amorphous InGaZnO4 quenched at 270 K/ps, O atom (bonded to 1 In and 2 Ga at 1.84 to 2.12 Å), defect-free, quenched sample 4 by HSE06 on r2SCAN geometries (remark: such values missed their lab check; a learned potential made the glass) → C_Q (e²qQ/h) of ¹⁷O 5.34 MHz